Simulation summary

heavily In-doped Si3Ge (P-4m2) with 3.12% substitution on the Ge sublattice (3.8×10²⁰ cm⁻³), ordered alloy, neutral dopants in a periodic supercell, undoped r2SCAN lattice parameters, without SOC by TASK on r2SCAN geometries (remark: the same calculation in HSE06 missed its lab check) -> optical effective mass along c (undoped host with as many holes in rigid bands) 0.293 m_e, optical effective mass perpendicular to c (undoped host with as many holes in rigid bands) 0.296 m_e
heavily Si-doped InAlP2 (P-4m2) with 3.12% substitution on the Al sublattice (3.4×10²⁰ cm⁻³), ordered alloy, neutral dopants in a periodic supercell, undoped r2SCAN lattice parameters, without SOC by LAK on r2SCAN geometries (remark: the same calculation in HSE06 missed its lab check) -> optical effective mass along c (undoped host with as many electrons in rigid bands) 0.331 m_e, optical effective mass perpendicular to c (undoped host with as many electrons in rigid bands) 0.555 m_e
heavily C-doped GaAlAs2 (P-4m2) with 1.56% substitution on the As sublattice (3.4×10²⁰ cm⁻³), ordered alloy, neutral dopants in a periodic supercell, undoped r2SCAN lattice parameters, without SOC by DFT (r2SCAN) (remark: the same calculation in HSE06 missed its lab check) -> optical effective mass along c (undoped host with as many holes in rigid bands) 0.465 m_e, optical effective mass perpendicular to c (undoped host with as many holes in rigid bands) 0.469 m_e
ZnO (P63mc) with H on 1.39% of the O sites (5.9×10²⁰ cm⁻³), periodic array of neutral dopants, at the undoped r2SCAN lattice, no spin-orbit coupling by TASK on r2SCAN geometries (remark: the same calculation in HSE06 missed its lab check) -> optical effective mass along c (undoped host with as many electrons in rigid bands) 0.386 m_e, optical effective mass perpendicular to c (undoped host with as many electrons in rigid bands) 0.404 m_e
bulk ZnO (P63mc) in which arsenic occupies 6.25% of the zinc positions (impurity density 2.6×10²¹ cm⁻³), neutral dopants repeated periodically, r2SCAN lattice constants of the undoped host, site symmetry m (C_s), SOC neglected by TASK on r2SCAN geometries (remark: the same calculation in HSE06 missed its lab check) -> optical effective mass along c (undoped host with as many electrons in rigid bands) 0.545 m_e, optical effective mass perpendicular to c (undoped host with as many electrons in rigid bands) 0.567 m_e
InGaZnO4 (space group R3m) doped with 1.4×10²¹ cm⁻³ P on 11.1% of the Ga sites, non-SOC calculation, crystal with distinct Ga and Zn layers, ordered array of charge-neutral dopants, local symmetry C_s, undoped lattice constants from r2SCAN by DFT (r2SCAN) (remark: the same calculation in HSE06 missed its lab check; another form is close in energy, and other methods may prefer it) -> optical effective mass along c (undoped host with as many electrons in rigid bands) 1.01 m_e, optical effective mass perpendicular to c (undoped host with as many electrons in rigid bands) 0.540 m_e
InAlP2 in the P-4m2 structure with 12.5% Mg occupancy of the In sublattice (1.4×10²¹ cm⁻³), ordered alloy, neutral dopants in a periodic supercell, undoped r2SCAN lattice parameters, without SOC by HSE06 on r2SCAN geometries (remark: this method missed its lab check) -> optical effective mass along c (undoped host with as many holes in rigid bands) 0.690 m_e, optical effective mass perpendicular to c (undoped host with as many holes in rigid bands) 0.656 m_e
2H-MoTe2 (P63/mmc) with a substitutional Nb_Mo density of 5.4×10²⁰ cm⁻³ (4.17% of the Mo sublattice), bulk layered host at its undoped r2SCAN+rVV10 lattice constants, regularly spaced neutral dopants, without spin-orbit effects by r2SCAN on r2SCAN+rVV10 geometries (remark: the same calculation in HSE06 missed its lab check) -> optical effective mass along c (undoped host with as many holes in rigid bands) 2.08 m_e, optical effective mass perpendicular to c (undoped host with as many holes in rigid bands) 1.04 m_e
heavily Tl-doped Si3Ge (P-4m2) with 6.25% substitution on the Ge sublattice (7.5×10²⁰ cm⁻³), ordered alloy, neutral dopants in a periodic supercell, undoped r2SCAN lattice parameters, without SOC by DFT (r2SCAN) (remark: the same calculation in HSE06 missed its lab check) -> optical effective mass along c (undoped host with as many holes in rigid bands) 0.343 m_e, optical effective mass perpendicular to c (undoped host with as many holes in rigid bands) 0.344 m_e
HfS2 (P-3m1) with P on 5.56% of the S sites (1.7×10²¹ cm⁻³), bulk layered host at its undoped r2SCAN+rVV10 lattice constants, regularly spaced neutral dopants, without spin-orbit effects by LAK on r2SCAN+rVV10 geometries (remark: the same calculation in HSE06 missed its lab check) -> optical effective mass along c (undoped host with as many holes in rigid bands) 0.611 m_e, optical effective mass perpendicular to c (undoped host with as many holes in rigid bands) 1.26 m_e
AlN (P63mc) with O on 6.25% of the N sites (3.0×10²¹ cm⁻³), periodic array of neutral dopants, at the undoped r2SCAN lattice, no spin-orbit coupling by LAK on r2SCAN geometries (remark: the same calculation in HSE06 missed its lab check) -> optical effective mass along c (undoped host with as many electrons in rigid bands) 0.479 m_e, optical effective mass perpendicular to c (undoped host with as many electrons in rigid bands) 0.599 m_e
Zn2SnO4 (P4122) with a 3.12% Sb fraction on the Zn sublattice (7.7×10²⁰ cm⁻³), neutral dopant in a periodic supercell, site coordinated by 4 O, undoped r2SCAN lattice parameters, site symmetry 2, without SOC by TASK on r2SCAN geometries (remark: the same calculation in HSE06 missed its lab check) -> optical effective mass along c (undoped host with as many electrons in rigid bands) 0.421 m_e, optical effective mass perpendicular to c (undoped host with as many electrons in rigid bands) 0.414 m_e
HfS2 (P-3m1) with 5.56% of the S sites occupied by Br (1.7×10²¹ cm⁻³), bulk layered host at its undoped r2SCAN+rVV10 lattice constants, regularly spaced neutral dopants, without spin-orbit effects by r2SCAN on r2SCAN+rVV10 geometries (remark: the same calculation in HSE06 missed its lab check) -> optical effective mass along c (undoped host with as many electrons in rigid bands) 7.52 m_e, optical effective mass perpendicular to c (undoped host with as many electrons in rigid bands) 0.497 m_e
Hf-doped InGaZnO4 (R3m, 4% of In sites, 4.9×10²⁰ cm⁻³), Ga and Zn in separate layers, periodic neutral dopants, undoped r2SCAN lattice, site symmetry 3m, no SOC by TASK on r2SCAN geometries (remark: the same calculation in HSE06 missed its lab check; another form is close in energy, and other methods may prefer it) -> optical effective mass along c (undoped host with as many electrons in rigid bands) 0.376 m_e, optical effective mass perpendicular to c (undoped host with as many electrons in rigid bands) 0.366 m_e
Al-doped Zn2SnO4 (P4122), 6.25% Al_Zn, 1.5×10²¹ cm⁻³, neutral dopant in a periodic supercell, site coordinated by 6 O, undoped r2SCAN lattice parameters, site symmetry 2, without SOC by DFT (r2SCAN) (remark: the same calculation in HSE06 missed its lab check) -> optical effective mass along c (undoped host with as many electrons in rigid bands) 0.465 m_e, optical effective mass perpendicular to c (undoped host with as many electrons in rigid bands) 0.474 m_e
InAlP2 (P-4m2) with Ge on 6.25% of the P sites (1.4×10²¹ cm⁻³), ordered alloy, periodic array of neutral dopants, at the undoped r2SCAN lattice, no spin-orbit coupling by DFT (r2SCAN) (remark: the same calculation in HSE06 missed its lab check) -> optical effective mass along c (undoped host with as many holes in rigid bands) 0.723 m_e, optical effective mass perpendicular to c (undoped host with as many holes in rigid bands) 0.680 m_e
GaAlAs2 in the P-4m2 structure with 12.5% Be occupancy of the Al sublattice (1.4×10²¹ cm⁻³), ordered alloy, neutral dopants in a periodic supercell, undoped r2SCAN lattice parameters, without SOC by HSE06 on r2SCAN geometries (remark: this method missed its lab check) -> optical effective mass along c (undoped host with as many holes in rigid bands) 0.493 m_e, optical effective mass perpendicular to c (undoped host with as many holes in rigid bands) 0.495 m_e